Calculated properties

| formula | space group | case | method | remark | result | experiment |
|---|---|---|---|---|---|---|
| rhombohedral ordered RuGe0.75Si0.25 | R3 | - | GW (G₀W₀@PBE) | doubtful: the step to a band edge, which was taken from another method's bands, may not hold here | calculated band gap 0.3 eV | - |
| trigonal CuBiPCl | P3m1 | - | PBE+D3(BJ) | - | density 6.672 g/cm³; mean distance to the nearest neighbour 2.587 Å; lattice constant a 3.813 Å; lattice constant c 6.700 Å; mean distance from the Bi site to its 4 nearest neighbours 2.757 Å | - |
| orthorhombic Sr2HgP2 (strontium mercury phosphide) | Ibam | - | PBE | - | mean electron effective mass 0.75 electron masses | - |
| rhombohedral intermetallic YNb | R-3m | - | PBE | - | volume 23 Å³ per atom | - |
| tetragonal ordered InAs0.5P0.5 | P-4m2 | -2% uniaxial strain along [001] | GFN1-xTB (tight binding) | - | volume 27 Å³ per atom | - |
| orthorhombic ordered Zn0.5Hg0.5S0.75Se0.25 | Pmm2 | +1.6% uniaxial strain along [100] | PBE | doubtful: the gap is so narrow that the bands may be inverted | hole mass (harmonic mean over directions) 0.096 m_e | - |
| PtNi3Ge2Si2 | Pm | at 1.5 GPa | PBE | - | volume 14 Å³ per atom | - |
| trigonal Ge5Si7 | P3m1 | - | r²SCAN | - | shear modulus (Hill average) 63.82 GPa; Young's modulus (Hill average) 153.7 GPa; elastic constant C11 182.9 GPa; elastic constant C12 47.07 GPa; elastic constant C13 27.29 GPa | - |
| rhombohedral ordered InSe0.5S0.5 | R3m | - | LDA | without LO-TO splitting | highest zone-center phonon frequency 274 cm⁻¹ | - |
| HfTaNb2N4 | Pmm2 | -1.5% biaxial strain in the (001) plane, other dimensions held | PET-OMat-S (machine-learned potential) | - | energy relative to the unstrained cell 12.27 meV/atom; mean in-plane stress, positive in tension -12.13 GPa | - |
| beta-Sn | I41/amd | +3% biaxial strain in the (001) plane | PBE | - | lattice constant a 6.110 Å; lattice constant c 3.167 Å; density 6.668 g/cm³; mean distance to the nearest neighbour 3.156 Å; shortest distance from Sn to its first shell of neighbours 3.156 Å; longest distance from Sn to its first shell of neighbours 3.167 Å | unstrained Sn (tetragonal, I41/amd): a = 5.832, c = 3.182 Å (powder, 298 K, X-ray diffraction); unstrained Sn (white tin (β, body-centred tetragonal), I41/amd): density = 7.3 g/cm³ |
| SnReSe4 | P3m1 | - | rev-vdW-DF2 | - | density of states within about 0.2 eV of the Fermi level 0.501 states/eV per atom; spin polarisation near the Fermi level 53.59 %; largest spin moment on one atom 0.850 μB | - |